Calculated properties

[hybrid DFT (HSE06)] rock-salt MgO, osmium dopant on a magnesium site, charge +3, spin 3/2, about Oh symmetry, nucleus: Os with 6 O at 1.96 to 1.97 Å, part of the defect and with the most spin (remark: transition-metal guests' couplings missed their lab check; much of the isotropic part may be the PAW potential's error; the PAW potential made test molecules' isotropic parts too large; the orbital term is left out, and may be large; the isotropic part lacks core polarization; in a test radical the isotropic part was over 25% off the all-electron value): osmium-189 hyperfine tensor eigenvalue closest to zero = -323 MHz, ¹⁸⁹Os A-tensor principal component (middle by magnitude) = -323 MHz, principal ¹⁸⁹Os hyperfine coupling constant of largest magnitude = -323 MHz